| formula | system | functional | remark | transition level above valence band of GaN (+2/+1) [eV] |
|---|---|---|---|---|
| N vacancy with added F near the interface of SiO2 on the polar faces of GaN | 1.3 Å into the GaN from interface 1, the Ga face, (0001), of GaN against SiO2 | HISS | one site in one model; a metastable level in HSE06; the same calculation in HSE06 missed its lab check | 2.58 |